Simulation summary

* HgCd15Be8O24 (P1): r2SCANh E_f -1.71 eV/atom
* Cd16Zn16TeSe31 (Imm2): HSEsol E_f -0.77 eV/atom